formula	symmetry	case	method	result	measured
Mn2CoZn	Pm-3m	-	r²SCAN	largest atom-resolved magnetic moment 3.51 μ_B; net magnetization 1.93 T; absolute spin polarisation at the Fermi level 11 %; energy advantage of parallel spin alignment over the best alternative arrangement 124 meV per magnetic atom	-
wurtzite-derived Mg2SbN3(010) slab	No. 36	-	r2SCAN+rVV10	surface formation energy 1.69 J m⁻²	-
Mo2Sb3P2	Pmm2	-	r2SCAN+rVV10	net magnetic moment μ 0.00 μ_B/atom	-
Co6Pd3C	Fmmm	u: 6.4, double counting: fixed, bands: r2scan, kelvin: 600	r2SCAN+DMFT at 600 K with U = 6.4 eV and a fixed double counting, paramagnetic	paramagnetic DMFT band gap 0.0 eV; largest long-time local moment (z component, paramagnetic DMFT) 1.29 μ_B; largest instantaneous local magnetic moment along one axis from DMFT 1.76 μ_B	-
monoclinic Cs4Li2Cu5AlF24	No. 10	-	r2SCAN+U	incompressibility 54 GPa	-
tetragonal Cu2ZnO4	No. 141	-	r2SCAN+U	net magnetic moment μ 0.00 μ_B/atom	-
triclinic Y6TiF22	No. 2	-	r2SCAN+rVV10	net magnetic moment μ 0.00 μ_B/atom	-
tetragonal BaLaTc2O5N	No. 123	-	HSE	average volume per atom 12.8 Å3/atom	-
cubic LiFeCr4S8(100) slab	No. 216	-	r²SCAN	surface formation energy 0.61 J m⁻²	-
monoclinic VCu	No. 11	-	r²SCAN	net magnetic moment μ 0.00 μ_B/atom	-
AlSi3	Pmma	-	r²SCAN	formation energy 0.03 eV per atom	-
monoclinic CaZr5C3	No. 8	-	r²SCAN	net magnetic moment μ 0.00 μ_B/atom	-
monoclinic YSbSe4	No. 14	-	a learned potential, on a structure that the potential relaxed and DFT didn't	volume after relaxation with a machine-learning interatomic potential instead of DFT 23.41 Å3/atom; MLIP formation energy (MLIP-relaxed structure, no DFT relaxation) -0.997 eV per atom; energy relative to competing phases from a machine-learning potential, on a geometry optimized with the potential but not with DFT 54 meV atom⁻¹	-
rhombohedral BaLa3O3	No. 160	-	r²SCAN	net magnetic moment μ 0.18 μ_B/atom	-
hexagonal tungsten(VI) oxide (WO3)	No. 183	-	G0W0@r2SCAN	minimum direct band gap Eg (G0W0 on r2SCAN) 4.18 eV; r2SCAN-based G0W0 direct–fundamental gap difference 0.45 eV	WO3 (P21/c): smallest direct gap = 3.5 eV (direct optical gap, photoelectrochemical)
rhombohedral bismuth (Bi)	No. 167	no spin	r2SCAN+rVV10	calculated bandgap energy 0.00 eV	Bi (phase not stated): band gap = 0.8 eV (monolayer, planar honeycomb bonded to SiC(0001), topologically nontrivial gap)